Calculated properties

Ni3GeSi2 (P2_1/m), (001) plane strained biaxially by -1% | DFT-PBEsol | volume: 11.7 Å³/atom
γ-titanium monoaluminide | DFT-PBEsol | volume: 15.8 Å³/atom